Compound	Space group	Functional	Result
Y-Mg-Ni compound YMg5Ni2	Immm	DFT-r2SCAN	average Bader volume of Y 18.9 Å^3; average Bader volume of Mg 10.0 Å^3; average Bader volume of Ni 44.5 Å^3
Co-Ir compound Co2Ir3	R-3m	DFT-r2SCAN	average Bader volume of Co 10.2 Å^3; average Bader volume of Ir 15.0 Å^3
TlPuO	P4/nmm	DFT-r2SCAN	average Bader volume of Tl 32.7 Å^3; average Bader volume of Pu 20.8 Å^3; average Bader volume of O 12.4 Å^3
MnCr2Se6	C2/m	r²SCAN+rVV10	average Bader volume of Mn 10.2 Å^3; average Bader volume of Cr 10.2 Å^3; average Bader volume of Se 25.6 Å^3
ordered Zr2Se2.5S0.5	C2/m	DFT-r2SCAN	average Bader volume of Zr 13.8 Å^3; average Bader volume of Se 30.3 Å^3; average Bader volume of S 21.8 Å^3
lanthanum aluminum vanadium selenide La3AlVSe7	P6_3	r²SCAN+rVV10	average Bader volume of La 21.6 Å^3; average Bader volume of Al 5.8 Å^3; average Bader volume of V 11.8 Å^3; average Bader volume of Se 31.9 Å^3
hafnium carbide Hf2C	Pnma	DFT-r2SCAN	average Bader volume of Hf 17.3 Å^3; average Bader volume of C 14.7 Å^3
Ca3Ru4Ge4	I-43m	DFT-r2SCAN	average Bader volume of Ca 14.4 Å^3; average Bader volume of Ru 20.9 Å^3; average Bader volume of Ge 22.3 Å^3